Computed values

1. K$_{2}$PbSnAs$_{2}$ in P3m1: LDA (remark: without LO-TO splitting) highest optical phonon frequency at Γ 216 cm⁻¹
2. Co$_6$MoTi in P4/mmm, No. 123: PBEsol bulk modulus B 266 GPa
3. Rb4SSe in P4/mmm, -1% biaxial strain in the (001) plane: PET-MAD-S 1.6+D3(BJ) (machine-learned potential) (remark: without LO-TO splitting) highest optical phonon frequency at Γ 172 cm⁻¹
4. Hg2MnZnS2Se2 in P1, +1.5% biaxial strain in the (001) plane: LDA maximum spin magnetic moment on a single atom 4.580 μB
5. InY$_2$RbS$_4$ in P-6m2, No. 187, (11-20)-plane biaxial strain: +1%: PBEsol E$_{strained}$ − E$_{unstrained}$ 1.490 meV per atom, average in-plane normal stress (+ tensile, − compressive) 0.931 GPa
6. Y$_4$PNS$_2$ in P2/m, No. 10: PET-OMat-S (machine-learned potential) G$_{Hill}$ 63.90 GPa, aggregate Young's modulus Y (VRH) 157.2 GPa, Poisson's ratio (Hill) 0.230, aggregate compressional wave velocity V$_P$ 6.141 km s⁻¹, transverse wave speed c$_T$ in a polycrystalline solid 3.638 km s⁻¹, Debye temperature from elastic constants 442.1 K
7. Zn$_2$In in R-3m, No. 166: MACE-MPA-0 (machine-learned potential) ΔE$_f$ 0.1 eV per atom
8. AlIn$_3$PSb$_3$ in Amm2, No. 38: HSE06 (remark: without LO-TO splitting) highest optical phonon frequency at Γ 328 cm⁻¹